Computed values

| Crystal | Symmetry | Case | Theory | Theoretical smallest direct gap [eV] | experimental value |
|---|---|---|---|---|---|
| Si₂N₂O | No. 36 | under uniaxial strain of -0.5% in the [001] direction | GGA-PBE | 4.954 | - |
| MgNaBO₃ | No. 15 | +1% strain along the [100] axis, no transverse cell relaxation | HSE06@PBE | 5.318 | - |
| CdZnS2 | P3m1 | -1.2% uniaxial strain along [0001] | GLLB-SC | 2.790 | - |
| MgZnBr4 | P2/m | on the lattice of MgZnCl4 | HSE06@PBE | 4.881 | - |
| Nb₂LiNaO₆ | No. 146 | under 4 GPa | revPBE | 3.295 | - |
| Al₂GaScN₄ | No. 111 | - | PBE0 | 5.483 | - |
| rock-salt RbCl | No. 225 | under 1 GPa | r²SCAN | 5.727 | RbCl (Fm-3m) at ambient pressure: band gap = 8.3 eV |
| cubic TiCaO₃ | - | - | HSE03 | 3.624 | TiCaO3 (orthorhombic perovskite, Pnma): smallest direct gap = 3.5 eV (Gamma-Gamma, approximate) |